La2Rh (Pnnm, orthorhombic) by MACE-MPA-0 (machine-learned potential) => incompressibility 41 GPa
LaY2LuO6 (P3m1) by GGA-PBEsol => incompressibility 145 GPa
Zr3NbZn2 (P4/mmm, tetragonal) by GGA-PBEsol => lowest Γ-point phonon frequency excluding acoustic modes (imaginary reported as negative) 93.38 1/cm, ρ_ab (phonon-limited, 300 K) 32.81 μΩ·cm, phonon-induced electrical resistivity in the c direction at room temperature 80.99 μΩ·cm, dimensionless electron–phonon coupling λ_el-ph 0.703, electron mean free path λ (300 K) 2.807 nm
BeOsGe (I4mm, tetragonal) by LDA => E_form -0.2 eV per atom
LaPtC2 (Amm2, orthorhombic) by GGA-PBEsol => Poisson's ratio (Hill) 0.279, longitudinal wave speed c_L in a polycrystal 5.089 km/s, shear sound speed (polycrystalline) 2.816 km/s, Debye temperature derived from elastic moduli 377.5 K
NaBTiO4 (I-4) by r²SCAN => calculated electronic band gap 4.5 eV
B-Ta2O5 (C2/c) by GGA-PBEsol => static ε_r 32 [expt.: Ta2O5 (phase not stated): static permittivity 26 (approximate)]
MgSnO3 (magnesium metastannate) (P21/m, monoclinic), ε_biax = -3% in the (001) plane by MACE-MPA-0+D3(BJ) (machine-learned potential) => E_strain 11.73 meV atom⁻¹, average in-plane normal stress (+ tensile, − compressive) -4.666 GPa
Li3H2At (I4/mmm, tetragonal) by HSE06 => calculated electronic band gap 3.8 eV
K2MnCl4Br2 (I4/mmm) by EV93 => conduction-band effective mass 0.86 m_e
CuSiO3 (copper metasilicate) (Pmma, orthorhombic), ε_biax = +0.5% in the (001) plane by PBEsol+DMFT (remark: not the ground state) => largest paramagnetic-state d-shell local moment at long times 0.858 μ_B, largest instantaneous d-electron local moment 0.937 μ_B
Mo3Se3S2Te (P1) by r²SCAN (remark: doubtful: it includes the strain energy of another functional's geometry) => E_form -0.6 eV per atom